compound, symmetry, system, functional, remark, result
ZnMgCdTe3, "Cc, no. 9", -, GGA-PBEsol, -, total (electronic + ionic) dielectric constant 10.2
Mo3TiV2C6, P3m1, -, GGA-PBEsol, -, DOS near EF (about ±0.4 eV) 0.524 states/eV per atom; VRH shear modulus G 179.7 GPa; aggregate Young's modulus Y (VRH) 456.7 GPa; C11 569.7 GPa; C12 179.2 GPa; C13 239.1 GPa
Ta3ZrGe4Te4, "I4mm, no. 107", -, r2SCAN+D3(BJ), -, DOS near EF (about ±0.4 eV) 0.389 states/eV per atom; frequency of the highest optical mode at Γ in the computed cell 285.0 cm⁻¹
Nb2MoTaTi2C6, "C2, no. 5", "biaxial ε∥ = -1%, (001) plane", GGA-PBEsol, -, minimum optical phonon frequency ω_min at the Γ point (imaginary modes negative) 112.4 cm⁻¹
GeSi2, "P-3m1, no. 164", "biaxial ε∥ = -0.5%, (0001) plane", r2SCANh, -, calculated minimum vertical band gap 2.072 eV
SnGeTe3, "R-3, no. 148", -, rVV10, doubtful, c 21.55 Å
Ir3Nb, "P63/mmc, no. 194", -, GGA-PBEsol, -, DOS near EF (about ±0.4 eV) 0.408 states/eV per atom
PtV7, "I4/mmm, no. 139", -, r2SCAN meta-GGA, -, minimum optical phonon frequency ω_min at the Γ point (imaginary modes negative) 138.8 cm⁻¹
bixbyite In2O3, Ia-3, "+2.4% biaxial strain in the (001) plane, other dimensions held", GGA-PBEsol, doubtful: two programs disagree under PBEsol, ΔE vs. the undeformed cell 15.94 meV/atom
AgMgCa, "I4mm, no. 107", -, TM, -, cell volume per atom 23.8 Å^3/atom
Lu2S, "P63mc, no. 186", -, r2SCAN meta-GGA, -, bulk resistivity at room temperature 129.5 μΩ-cm
AlB3N3As, "Pm, no. 6", -, r2SCAN meta-GGA, -, DOS near EF (about ±0.2 eV) 0.127 states/eV per atom
TaNbAsP, Pmm2, "-3% biaxial strain in the (001) plane, other dimensions held", r2SCAN meta-GGA, without LO-TO splitting, maximum zone-center phonon frequency (no LO-TO splitting) 412 cm⁻¹
ordered SnSe0.8Te0.2, "Immm, no. 71", -, PET-OMat-S (machine-learned potential), without LO-TO splitting, maximum zone-center phonon frequency (no LO-TO splitting) 141 cm⁻¹
MgZnSe2, Pmn21, on the lattice of MgCdSe2, HSE06 hybrid DFT, -, calculated minimum vertical band gap 1.988 eV
Ir4MnEr, "F-43m, no. 216", -, LDA+U+SOC, not the ground state, calculated energy band gap 0.00 eV